DFT results

SiBr2Cl2 on the Si/Ti-terminated C54 TiSi2(131) surface (a < b < c setting) was studied in RPBE//rev-vdW-DF2 (remark: the same calculation in rev-vdW-DF2 missed its lab check; some starts fell apart, so it may be short-lived), where its energy of adsorption (negative = exothermic) equals 0.18 eV and its formation energy referenced to gas-phase HCl, SiH4, HBr and H2 equals -2.50 eV.
CHCOH* on Rh(211) was studied in rev-vdW-DF2 (remark: this method missed its lab check), where its energy of adsorption (negative = exothermic) equals -3.81 eV and its formation energy relative to CH4(g), H2O(g) and H2(g) equals 1.69 eV.
AlCl3 on a single free h-BN sheet (coverage 0.74 per nm², intact) was studied in RPA@PBEsol//r2SCAN+rVV10 (remark: not checked against measurements; counts from the monomer, though the vapour can be largely dimers), where its adsorption energy, defined as E(adsorbate/surface) − E(surface) − E(free adsorbate) equals -0.64 eV.
ClF3 on fluorinated wurtzite ZnO(10-10) with 11.9 F/nm² (coverage 0.75 per nm², intact) was studied in HSE06-D3//r2SCAN+rVV10 (remark: not checked against measurements; the surface is metastable, as it has a lower form; at best metastable, as a reacted form is lower in r2SCAN+rVV10), where its adsorption energy, defined as E(adsorbate/surface) − E(surface) − E(free adsorbate) equals -0.50 eV.
ZrCl4/AlN(10-10), clean surface (coverage 1.08 per nm², intact) was studied in HSE06-D3//r2SCAN+rVV10 (remark: not checked against measurements), where its adsorption energy, defined as E(adsorbate/surface) − E(surface) − E(free adsorbate) equals -5.85 eV.
SiH2(NHtBu)2 adsorbed on fluorinated monoclinic ZrO2(-111), with 18.0 F per nm² (coverage 0.75 per nm², intact) was studied in RPBE-D3//r2SCAN+rVV10 (remark: not checked against measurements; the surface is metastable, as it has a lower form; a bond of the surface opens), where its adsorption energy, defined as E(adsorbate/surface) − E(surface) − E(free adsorbate) equals -0.94 eV.
Within rev-vdW-DF2//r2SCAN+rVV10, OH adsorbed on dried amorphous SiO2, with strained, exposed Si and 1.4 free OH per nm² (coverage 0.69 per nm², intact) (remark: the same calculation in r2SCAN+rVV10 missed its lab check; one small patch, and a learned potential made the glass; the surface is metastable, as it has a lower form) is found to have an adsorption energy, defined as E(adsorbate/surface) − E(surface) − E(free adsorbate) of -2.09 eV.
Ti(NMe2)4 adsorbed on Ge(100)-(2×1), with one Cl on each dimer atom (coverage 0.78 per nm², intact) was studied in HSE06-D3//r2SCAN+rVV10 (remark: not checked against measurements; the gap nearly closes, so it's sensitive to the cell and method; at best metastable, as a reacted form is lower in r2SCAN+rVV10), where its adsorption energy, defined as E(adsorbate/surface) − E(surface) − E(free adsorbate) equals -0.63 eV.
HCN adsorbed on Al-terminated θ-CuAl2(001) was studied in rev-vdW-DF2 (remark: this method missed its lab check; the surface itself rearranges), where its energy of adsorption (negative = exothermic) equals -1.70 eV and its formation energy relative to CH4(g), NH3(g) and H2(g) equals 1.51 eV.
Within r2SCAN+rVV10 in VASP, butanal adsorbed on bare α-MoO3(010) (coverage 0.77 per nm², intact) is found to have an adsorption energy, defined as E(adsorbate/surface) − E(surface) − E(free adsorbate) of -0.52 eV.
XeF2 adsorbed on Si(100)-(2×1), with one H on each dimer atom (coverage 0.85 per nm², intact) was studied in r2SCAN+rVV10 (remark: not checked against measurements; at best metastable, as a reacted form is lower in r2SCAN+rVV10), where its adsorption energy, defined as E(adsorbate/surface) − E(surface) − E(free adsorbate) equals -0.24 eV.
the GaN(10-10) surface bearing one OH per topmost Ga and one H per topmost N plus adsorbed atomic oxygen (coverage 1.01 per nm²) was studied in RPBE-D3//r2SCAN+rVV10 (remark: not checked against measurements; a bond of the surface opens), where its adsorption energy, defined as E(adsorbate/surface) − E(surface) − E(free adsorbate) equals -2.08 eV and its E_ads (vs. ½ O2) equals 0.81 eV.
Within rev-vdW-DF2, atomic I adsorbed on Si-terminated PtSi(011) (axes b < a < c) precovered with 6.3 Cl per nm² (1.58 nm² cell) (remark: this method missed its lab check on clean surfaces; the surface itself rearranges) is found to have an energy of adsorption (negative = exothermic) of -1.63 eV and a change in E_ads with respect to the pristine surface (positive = less strongly bound) of 1.10 eV.
Within RPBE-D3//r2SCAN+rVV10, InMe3 adsorbed on bare monoclinic HfO2(001) (coverage 0.95 per nm², intact) (remark: not checked against measurements; the surface is metastable, as it has a lower form) is found to have an adsorption energy, defined as E(adsorbate/surface) − E(surface) − E(free adsorbate) of -1.18 eV.
O3* on Ni(111) was studied in r2SCAN+rVV10//rev-vdW-DF2 (remark: the same calculation in rev-vdW-DF2 missed its lab check; a stray imaginary mode, so a lower structure may lie near; some starts fell apart, so it may be short-lived), where its energy of adsorption (negative = exothermic) equals -3.64 eV and its E_f (vs. H2O(g), H2(g)) equals 5.62 eV.
CH3CH2CHCH2* on Ru(10-15) was studied in RPBE//rev-vdW-DF2 (remark: the same calculation in rev-vdW-DF2 missed its lab check), where its energy of adsorption (negative = exothermic) equals -0.89 eV and its E_f (vs. CH4(g), H2(g)) equals 2.94 eV.
Within ωB97M-V//r2SCAN+rVV10, atomic H adsorbed on hydroxylated α-Al2O3(0001), with 15.3 bridging OH per nm² (coverage 0.73 per nm²) (remark: not checked against measurements) is found to have an adsorption energy, defined as E(adsorbate/surface) − E(surface) − E(free adsorbate) of 0.03 eV and an E_ads (vs. ½ H2) of 2.38 eV.
Ta(OEt)5 adsorbed on bare Cu(111) (coverage 0.67 per nm², intact) was studied in rev-vdW-DF2 (remark: the same calculation in r2SCAN+rVV10 missed its lab check; counts from the monomer, though the vapour can be largely dimers), where its adsorption energy, defined as E(adsorbate/surface) − E(surface) − E(free adsorbate) equals -1.29 eV.
CH3OH* on Ir(211) was studied in optB88-vdW//rev-vdW-DF2 (remark: the same calculation in rev-vdW-DF2 missed its lab check), where its energy of adsorption (negative = exothermic) equals -0.93 eV and its formation energy relative to CH4(g), H2O(g) and H2(g) equals 0.22 eV.
HfF4/Co(0001), clean surface (coverage 1.19 per nm², intact) was studied in rev-vdW-DF2 (remark: the same calculation in r2SCAN+rVV10 missed its lab check), where its adsorption energy, defined as E(adsorbate/surface) − E(surface) − E(free adsorbate) equals -0.59 eV.
Si0.5Ge0.5(100)-(2×1) with Cl-capped dimers (one Cl per dimer atom) and adsorbed HBr (coverage 0.82 per nm², intact) was studied in RPBE-D3//r2SCAN+rVV10 (remark: not checked against measurements; one random arrangement of the alloy), where its adsorption energy, defined as E(adsorbate/surface) − E(surface) − E(free adsorbate) equals -0.15 eV.
SiH2(NMe2)2 adsorbed on bare cubic TaN(100), distorted (coverage 0.65 per nm², intact) was studied in r2SCAN+rVV10 (remark: this method missed its lab check; the thin slab distorts; the surface is metastable, as it has a lower form), where its adsorption energy, defined as E(adsorbate/surface) − E(surface) − E(free adsorbate) equals -3.10 eV.
H2 adsorbed on silicon-terminated CoSi2(111) after deposition of 16.1 at./nm² of silicon (1.12 nm² cell) was studied in RPBE//rev-vdW-DF2 (remark: the same calculation in rev-vdW-DF2 missed its lab check on clean surfaces), where its energy of adsorption (negative = exothermic) equals 0.02 eV and its change in E_ads with respect to the pristine surface (positive = less strongly bound) equals 0.00 eV.
Within RPBE-D3//r2SCAN+rVV10, SiH3Cl adsorbed at the hydroxylated (001) surface of anatase TiO2, with a terminal OH density of 4.7 nm⁻² (coverage 0.78 per nm², intact) (remark: not checked against measurements; partly dissociated, with a bond stretched by over 18%; the real surface's reconstruction is left out) is found to have an adsorption energy, defined as E(adsorbate/surface) − E(surface) − E(free adsorbate) of -0.24 eV.